crystal & system & method & remark & result \\
\hline
pristine surface of amorphous InGaZnO$_4$ & F atom (bonded to B, and to Zn of the surface) of intact adsorbed BF3, θ = 0.86 nm⁻² & r2SCAN on r2SCAN+rVV10 geometries & one small patch, and a learned potential made the glass & ground-state q$_{Bader}$(F) -0.83 e; Q$_{Bader}$ of F (final state, incl. core-hole charge) -0.05 e; number of electrons gained by the adsorbate on core-hole formation from Bader analysis, which overestimates the charge transfer 0.17 \\
CH$_3$C/HfN(100), Hf/N-terminated surface & surface cell area 1.03 nm² & RPBE//rev-vdW-DF2 & not checked against measurements; the program warned about an electronic state & ΔE$_f$ per adsorbate at 6.8 nm^-2 vs. CH$_4$(g) and H$_2$(g), mean 3.68 eV; ΔE$_f$ per adsorbate at 7.8 nm^-2 vs. CH$_4$(g) and H$_2$(g), mean 3.80 eV; ΔE$_f$ per adsorbate at 8.8 nm^-2 vs. CH$_4$(g) and H$_2$(g), mean 3.92 eV; ΔE$_f$ per adsorbate at 9.7 nm^-2 vs. CH$_4$(g) and H$_2$(g), mean 4.11 eV \\